DFT results

At the PBEsol (partly with r²SCAN force constants) + T-matrix level, the Mn_Si defect in 4H-SiC [P6₃mc, #186] (4H polytype, quasi-cubic (k) Si site, charge -1, 4 unpaired electrons) (remark: not checked against measurements; the defect's scattering is probably a little low; a charged defect's resonance can depend on the cell's size; leaves out scattering by the defect's spin or reorientation; rough, as its electronic state depends on the k-points; rough, as an atom is too loosely held to be harmonic; sensitive to a small gap between the defect's levels) shows a f_res,min from the phonon scattering phase shifts, sharp or broad resonance of 0.56 THz.
According to HSE06 (partly with r²SCAN force constants) + T-matrix, Mo on C's site in C [Fd-3m] (charge +1, 1 unpaired electron) (remark: not checked against measurements; leaves out scattering by the defect's spin or reorientation; rough, as its electronic state depends on the k-points) has a f_res,min from the phonon scattering phase shifts, sharp or broad resonance of 3.1 THz.
At the HSE06 (partly with r²SCAN force constants) + T-matrix level, the N vacancy in GaN (charge +1) (remark: not checked against measurements; the defect's scattering is probably a little low; a charged defect's resonance can depend on the cell's size; a lower structure may have been missed; this charge state may not be the stable one) shows a f_res,min from the phonon scattering phase shifts, sharp or broad resonance of 2.5 THz.
According to HSE06 (partly with r²SCAN force constants) + T-matrix, the Zr_Al defect in AlN (charge -1, 2 unpaired electrons) (remark: not checked against measurements; the defect's scattering is probably a little low; a charged defect's resonance can depend on the cell's size; leaves out scattering by the defect's spin or reorientation; from a small supercell, whose images affect the defect strongly) has a f_res,min from the phonon scattering phase shifts, sharp or broad resonance of 4.1 THz.